Calculated properties

Compound, System, Method, Remark, Result
"Si(100)-(2×1), with one H on each dimer atom", "etch step (*Si)SiBr3 + HBr(g) → *SiH + SiBr4(g) (HBr breaking the last Si-Si back bond; once the site has reacted with 2 HBr), 1.18 nm² cell", rev-vdW-DF2//r²SCAN+rVV10, r2SCAN+rVV10 missed its lab check on barriers; a lower path may exist, "activation barrier (from the adsorbed state) 1.66 eV; transition-state energy (relative to the separated reactants) 1.44 eV; overall barrier (largest rise from any state to a later one, desorption included) 1.66 eV"
Cl-terminated α-cristobalite SiO2(101) (4.9 Cl/nm²), "reaction Cl* + SiMe3(NMe2) → NMe2* + SiMe3Cl (SiMe3(NMe2) = (dimethylamino)trimethylsilane), 1.63 nm² cell", r²SCAN+rVV10, this method missed its lab check on barriers, activation barrier (from the adsorbed state) 1.61 eV; transition-state energy (relative to the separated reactants) 1.20 eV